Compound; Space group; Theory; Result; experiment
WC-type TaC; P-6m2; DFT (PBE); "density of states N(E) averaged over approximately E_F ± 0.4 eV 0.758 states/eV per atom; G_Hill 138.9 GPa; Hill Young's modulus E_H 359.9 GPa; stiffness matrix element C11 527.0 GPa; stiffness matrix element C12 172.7 GPa; stiffness matrix element C13 124.0 GPa"; "TaC (B1, Fm-3m): shear modulus 220 GPa (300 K); TaC (Fm-3m): Young's modulus 560 GPa"
Co2PdNi; Pmmm, no. 47; DFT (PBE); "density of states N(E) averaged over approximately E_F ± 0.2 eV 1.147 states/eV per atom; average electron speed at the Fermi level 2.697 10⁵ m/s; spin polarization ratio near the Fermi energy -76.65 %; largest on-site spin moment 1.768 μ_B"; -